Crystal	Symmetry	System	Functional	Result
hexagonal LiO	P63/mmc	+2% biaxial strain in the (11-20) plane, other dimensions held	PBEsol	strain energy 3.531 meV/atom; average in-plane normal stress (+ tensile, − compressive) 3.357 GPa
ε-InSe	-	+1% [11-20] uniaxial strain	rVV10	strain energy 0.464 meV/atom; uniaxial stress (+ tensile, − compressive) 0.484 GPa